Computed values

H8 Sn1 Sr2 (C2/m, #12), -1% (001) biaxial strain
functional: r²SCAN
energy difference ΔE with respect to the unstrained lattice: 0.785 meV/atom
⟨σ∥⟩ (tension positive): -0.674 GPa

Cd3 S1 Se6 Zn4 (Cm, #8), -0.75% [010] uniaxial strain
functional: PET-OMat-S (machine-learned potential)
energy difference ΔE with respect to the unstrained lattice: 0.256 meV/atom
axial stress under uniaxial loading (tensile positive): -0.439 GPa